First-principles data

Pd2PtZn4 [Cmmm] was studied in r2SCAN, where its nearest-neighbour Pd–Zn distance equals 2.59 Å and its nearest-neighbour Pt–Zn distance equals 2.59 Å.
rubidium silver manganese chloride (RbAgMnCl₄) [P2₁/m, #11] was studied in r²SCAN+U+rVV10, where its electron DOS effective mass equals 0.46 mₑ, its CB effective density of states at 300 K equals 7.9e+18 cm⁻³, its energy distance to the next-lowest conduction band with the same spin orientation equals 0.73 eV, its effective mass of a hole (m*h) equals 3.1 mₑ, its valence-band density-of-states effective mass equals 7.3 mₑ and its VB effective density of states at 300 K equals 5e+20 cm⁻³.
MnNi5Sb [P4/mmm] was studied in r2SCAN, where its size of the Sb NMR quadrupolar coupling CQ equals 119 MHz and its highest Sb NQR frequency equals 35.7 MHz.
Cs2Sc2NpS6 [C2/m] was studied in r²SCAN+rVV10, where its electron DOS effective mass equals 5.3 mₑ, its CB effective density of states at 300 K equals 3e+20 cm⁻³, its energy distance to the next-lowest conduction band with the same spin orientation equals 0.01 eV, its effective mass of a hole (m*h) equals 7.4 mₑ, its valence-band density-of-states effective mass equals 7.5 mₑ and its VB effective density of states at 300 K equals 5.2e+20 cm⁻³.
ScHfZnIn [P4mm] was studied in r2SCAN, where its average Bader charge of Sc equals 1.33 e, its average Bader charge of Hf equals 0.93 e, its average Bader charge of Zn equals -1.22 e and its average Bader charge of In equals -1.04 e.
BNH₂Br₂ [Cmc2₁, #36] was studied in r²SCAN+rVV10, where its theoretical minimum direct band gap equals 5.25 eV.
gold zinc antimonide (Au₂ZnSb) [R-3m, #166] was studied in r2SCAN, where its g(EF) equals 0.40 per eV per atom.
Within r2SCAN, CeNCl [P4/nmm] is found to have a Ce 5d PDOS per atom integrated over occupied states of 1.8, a band center ε_5d − E_VBM of occupied Ce states of -2.83 eV, a Ce 4f PDOS per atom integrated over occupied states of 1.0, a band center ε_4f − E_VBM of occupied Ce states of -0.87 eV, a N 2p PDOS per atom integrated over occupied states of 3.7 and a band center ε_2p − E_VBM of occupied N states of -1.36 eV.
Within r2SCAN, sodium manganese tantalum sulfide (Na₄Mn₃TaS₈) [R-3m, #166] is found to have a Fermi-level DOS projected onto Mn 3d orbitals (per eV per Mn atom) of 0.54, a Fermi-level DOS projected onto Ta 5d orbitals (per eV per Ta atom) of 0.27 and a Fermi-level DOS projected onto S 3p orbitals (per eV per S atom) of 0.40.
Within r²SCAN+U, gadolinium iron oxide (Gd₃FeO₆) [Cmc2₁, #36] is found to have a modulus of rigidity of 60.4 GPa, a Young's modulus of elasticity of 159 GPa, a Poisson's coefficient ν of 0.31, a theoretical density of 7.45 g/cm^3, a bulk modulus of 142 GPa and a universal anisotropy of 0.38.
TiPtCu intermetallic [Cmcm, #63] was studied in r2SCAN, where its theoretical band gap equals 0.0 eV.
CuFe₂H₂As₂O₁₀ [P-1, #2] was studied in r²SCAN+U shifted to the HSE06 gap, where its RI at 589 nm (vibration direction 18° from a) equals 1.89, its 589 nm refractive index along an indicatrix axis inclined at 8° to b equals 1.97 and its refractive index at 42° from [001] at a wavelength of 589 nm equals 2.02.